First-principles data

- SnNb2O7 (space group Pnma, #62): r2SCAN+rVV10 volumetric mass density 5.73 g/cm^3, energy relative to competing phases 13 meV/atom, cohesion energy 6.32 eV atom⁻¹
- Al2ZrS5 (space group R3m): r2SCAN+rVV10 atomic volume 20.9 Å³/atom